First-principles data

Within r²SCAN+rVV10 shifted to the HSE06 gap, Na2LaBiSe4 [P2/m, #10] is found to have a long-wavelength limit of the optical refractive index n∞ of 2.73, an ε∞ of 7.47, a n(589 nm) of 3.07, a birefringence Δn at long wavelengths of 0.205, a Δn(589 nm) of 0.321 and an energy at which direct absorption first reaches 1 per micrometre of 2.63 eV.
KBaBP2O8 [Cc, #9] was studied in r²SCAN shifted to the HSE06 gap, where its long-wavelength limit of the optical refractive index n∞ equals 1.58, its ε∞ equals 2.49, its n(589 nm) equals 1.59, its birefringence Δn at long wavelengths equals 0.017, its Δn(589 nm) equals 0.017 and its V-number equals 81.
C28H34N4O4 [P-1, #2] was studied in r²SCAN+rVV10 shifted to the HSE06 gap, where its long-wavelength limit of the optical refractive index n∞ equals 1.78, its ε∞ equals 3.17, its n(589 nm) equals 1.86, its birefringence Δn at long wavelengths equals 0.471, its Δn(589 nm) equals 0.627 and its energy at which direct absorption first reaches 1 per micrometre equals 3.39 eV.
Rb3HfF7 [Cm, #8] was studied in r²SCAN shifted to the HSE06 gap, where its long-wavelength limit of the optical refractive index n∞ equals 1.43, its ε∞ equals 2.04, its n(589 nm) equals 1.44, its birefringence Δn at long wavelengths equals 0.001, its Δn(589 nm) equals 0.001 and its V-number equals 95.
CaInGaO4 [Cmcm] was studied in r²SCAN shifted to the HSE06 gap, where its long-wavelength limit of the optical refractive index n∞ equals 1.86, its ε∞ equals 3.45, its n(589 nm) equals 1.90, its birefringence Δn at long wavelengths equals 0.091, its Δn(589 nm) equals 0.093 and its V-number equals 23.
K6GaAs3 [P21/m, #11] was studied in r²SCAN+rVV10 shifted to the HSE06 gap, where its long-wavelength limit of the optical refractive index n∞ equals 2.55, its ε∞ equals 6.51, its n(589 nm) equals 2.97, its birefringence Δn at long wavelengths equals 0.475, its Δn(589 nm) equals 0.576 and its energy at which direct absorption first reaches 1 per micrometre equals 1.27 eV.
C9H23N3Si [P-1, #2] was studied in r²SCAN+rVV10 shifted to the HSE06 gap, where its long-wavelength limit of the optical refractive index n∞ equals 1.60, its ε∞ equals 2.57, its n(589 nm) equals 1.62, its birefringence Δn at long wavelengths equals 0.014, its Δn(589 nm) equals 0.018 and its V-number equals 53.
Within r²SCAN+U shifted to the HSE06 gap, RbFeF4 [P4/mmm] is found to have a long-wavelength limit of the optical refractive index n∞ of 1.50, an ε∞ of 2.25, a n(589 nm) of 1.52, a birefringence Δn at long wavelengths of 0.022, a Δn(589 nm) of 0.025 and a V-number of 43.
Within r²SCAN shifted to the HSE06 gap, K4(O2)F6 [P-1, #2] is found to have a long-wavelength limit of the optical refractive index n∞ of 1.85, an ε∞ of 3.44, a n(589 nm) of 2.15, a birefringence Δn at long wavelengths of 0.649, a Δn(589 nm) of 1.426 and an energy at which direct absorption first reaches 1 per micrometre of 1.47 eV.
Rb2Se5 [P212121, #19] was studied in r²SCAN+rVV10 shifted to the HSE06 gap, where its long-wavelength limit of the optical refractive index n∞ equals 2.46, its ε∞ equals 6.06, its n(589 nm) equals 3.01, its birefringence Δn at long wavelengths equals 0.139, its Δn(589 nm) equals 0.148 and its energy at which direct absorption first reaches 1 per micrometre equals 1.78 eV.
CaTaNbO6 [P-31c, #163] was studied in r²SCAN shifted to the HSE06 gap, where its long-wavelength limit of the optical refractive index n∞ equals 2.03, its ε∞ equals 4.12, its n(589 nm) equals 2.08, its birefringence Δn at long wavelengths equals 0.155, its Δn(589 nm) equals 0.169 and its V-number equals 31.
TlMgGaO4 [R3m, #160] was studied in r²SCAN shifted to the HSE06 gap, where its long-wavelength limit of the optical refractive index n∞ equals 2.02, its ε∞ equals 4.06, its n(589 nm) equals 2.10, its birefringence Δn at long wavelengths equals 0.046, its Δn(589 nm) equals 0.041 and its energy at which direct absorption first reaches 1 per micrometre equals 2.89 eV.
Within r²SCAN+U shifted to the HSE06 gap, MgCoGe2O6 [P21/c, #14] is found to have a long-wavelength limit of the optical refractive index n∞ of 1.82, an ε∞ of 3.30, a n(589 nm) of 1.85, a birefringence Δn at long wavelengths of 0.025, a Δn(589 nm) of 0.026 and a V-number of 37.
Within r²SCAN+rVV10 shifted to the HSE06 gap, Cs2Na2ZnAs2 [R-3m, #166] is found to have a long-wavelength limit of the optical refractive index n∞ of 2.41, an ε∞ of 5.79, a n(589 nm) of 3.02, a birefringence Δn at long wavelengths of 0.448, a Δn(589 nm) of 0.680 and an energy at which direct absorption first reaches 1 per micrometre of 2.02 eV.
NiTi2(PO4)3 [R-3c, #167] was studied in r²SCAN+U shifted to the HSE06 gap, where its long-wavelength limit of the optical refractive index n∞ equals 2.77, its ε∞ equals 7.68, its n(589 nm) equals 1.77, its birefringence Δn at long wavelengths equals 2.078, its Δn(589 nm) equals 0.340 and its energy at which direct absorption first reaches 1 per micrometre equals 0.50 eV.
xilingolite (Pb3Bi2S6) was studied in r²SCAN shifted to the HSE06 gap + SOC, where its long-wavelength limit of the optical refractive index n∞ equals 3.89, its ε∞ equals 15.1, its n(589 nm) equals 4.49, its birefringence Δn at long wavelengths equals 0.571, its Δn(589 nm) equals 0.441 and its energy at which direct absorption first reaches 1 per micrometre equals 0.87 eV.